Compound & Symmetry & Case & Functional & Lattice constant a [Å] & Lattice constant b [Å] & Lattice constant c [Å] & Density [g/cm³] & Mean distance to the nearest neighbour [Å] & Shortest distance from Se to its first shell of neighbours [Å] \\
\hline
ZnIn2S2Se2 & P1 & at 2 GPa & HSE & 5.527 & 5.575 & 6.835 & 4.945 & 2.411 & 2.458 \\